Computed values

Formula	Symmetry	Theory	Total (electronic + ionic) dielectric constant
Mg6HfO8	Fm-3m	DFT-PBEsol	12